crystal & symmetry & system & lab value & method & remark & result \\
\hline
Mn$_{2}$SeTe & R3m, #160 & FM ordering & - & GGA-PBE & - & highest spin moment of any atom 4.298 μB \\
SrMgNi4O8 & I-4m2 & spins ferromagnetic & - & mBJ & - & highest spin moment of any atom 1.071 μB \\
VWO$_{5}$ & Pmn2$_{1}$, #31 & ε$_{biax}$ = +2.4% in the (001) plane & - & r2SCAN meta-GGA & - & highest spin moment of any atom 0.950 μB; E(ε) − E(0) 10.00 meV atom⁻¹; average in-plane stress (σ$_{xx}$ + σ$_{yy}$)/2 (tensile > 0) 5.180 GPa \\
Cr$_{2}$O$_{3}$ & R$\bar{3}$c, #167 & +2% equibiaxial strain in (10$\bar{1}$0), other strain components zero & unstrained Cr2O3 (corundum, R-3c): ordered moment 2.76 μB (for Cr, extrapolated to 0 K) & GGA-PBEsol & - & highest spin moment of any atom 2.583 μB; E(ε) − E(0) 11.06 meV atom⁻¹; average in-plane stress (σ$_{xx}$ + σ$_{yy}$)/2 (tensile > 0) 9.708 GPa \\
CsKMnH$_{6}$ & F$\bar{4}$3m, #216 & - & - & GGA-PBE & - & highest spin moment of any atom 3.005 μB \\
Cu$_{2}$NiSe$_{3}$ & P$\bar{6}$m2, #187 & at a pressure of 3 GPa & - & HSE06 hybrid DFT & doubtful: the run may have ended in a false, metastable or unconverged electronic or spin state & highest spin moment of any atom 1.088 μB \\
alpha-Mn$_{3}$O$_{4}$ & - & - & ordered moment 3.17 μB (hausmannite, for Mn, 29 K, octahedral B' site) & GGA-PBE & not the ground state & highest spin moment of any atom 4.345 μB \\
VSTe & - & 2D sheet & - & RPBE & - & highest spin moment of any atom 1.171 μB \\
CaCrF$_{4}$ & I4/mcm, #140 & FM ordering & - & AM05+U & - & highest spin moment of any atom 3.744 μB \\
NbMnBC & Pnma & - & - & GGA-PBE & - & highest spin moment of any atom 0.000 μB \\
K2PdNi3O6 & C2/m & - & - & r2SCAN meta-GGA & - & highest spin moment of any atom 0.070 μB \\
FeNi2Pb2 & Pnma & - & - & GGA-PBE & - & highest spin moment of any atom 2.460 μB \\
Fe9Ni3O16 & Pmm2 & - & - & r2SCAN meta-GGA & - & highest spin moment of any atom 4.070 μB \\
La$_{2}$MnSiO$_{6}$ & P$\bar{1}$, #2 & - & - & PW91 & not the ground state & highest spin moment of any atom 4.354 μB \\
Na2VAlO4 & C2/m & spins alternating (001) planes & - & r2SCAN meta-GGA & - & highest spin moment of any atom 1.534 μB \\
NiCrF$_{5}$ & C2/c, #15 & - & - & r2SCAN meta-GGA & - & highest spin moment of any atom 2.880 μB \\
Na4VNi3O8 & R-3m & - & - & r2SCAN meta-GGA & - & highest spin moment of any atom 1.420 μB \\
Sr2Mg2NiF10 & C2/m & - & - & PBE+U & - & highest spin moment of any atom 1.840 μB \\
Ba$_{3}$LaFeO$_{6}$ & R$\bar{3}$c, #167 & - & - & PBE+U & - & highest spin moment of any atom 4.220 μB \\
Gd$_{6}$WO$_{12}$ & R$\bar{3}$, #148 & - & - & PBE+U & - & highest spin moment of any atom 6.840 μB \\
Ca$_{6}$ZnCoTi$_{2}$O$_{12}$ & R32, #155 & - & - & DFT-LDA & - & highest spin moment of any atom 2.419 μB \\
VCrCl6 & - & sheet, +1% uniaxial strain in its plane, at right angles to a shortest lattice vector, other dimensions held & - & GGA-PBE & - & highest spin moment of any atom 3.022 μB \\
GdVO4 & I41/amd & +2% biaxial strain in the (110) plane & - & GGA-PBE & - & highest spin moment of any atom 6.779 μB; E(ε) − E(0) 5.273 meV atom⁻¹; average in-plane stress (σ$_{xx}$ + σ$_{yy}$)/2 (tensile > 0) 3.048 GPa \\
Nb$_{2}$CrB$_{2}$ & P4/mbm, #127 & - & - & GGA-PBE & - & highest spin moment of any atom 0.000 μB \\
Li$_{8}$VO$_{6}$ & R$\bar{3}$, #148 & ε$_{biax}$ = +2.25% in the (0001) plane & - & r2SCAN meta-GGA & - & highest spin moment of any atom 1.004 μB \\
BaFe$_{2}$Si$_{2}$O$_{8}$ & P$\bar{3}$c1, #165 & - & - & r2SCAN meta-GGA & - & highest spin moment of any atom 4.080 μB \\
Rb$_{2}$Li$_{3}$CoO$_{4}$ & Ibam, #72 & - & - & r2SCAN meta-GGA & - & highest spin moment of any atom 2.880 μB \\
CdMnTe2 & P3m1 & on the lattice of CdZnTe2 & - & HSE03 & - & highest spin moment of any atom 4.501 μB \\
Ni2GeO4 & Fd-3m & spins ferromagnetic & Ni2GeO4 (spinel, Fd-3m): ordered moment 2.2 μB (for Ni, neutron diffraction) & mBJ & - & highest spin moment of any atom 1.772 μB \\
GdYbAl$_{2}$O$_{6}$ & P$\bar{3}$m1, #164 & at a pressure of 2.5 GPa & - & GGA-PBEsol & 4f moments left out & highest spin moment of any atom 6.766 μB \\
FeWO3F2 & Cmcm & - & - & PBE+U & - & highest spin moment of any atom 3.760 μB \\
CaEuZn3Ge6 & Cmcm & - & - & PBE+U & - & highest spin moment of any atom 6.710 μB \\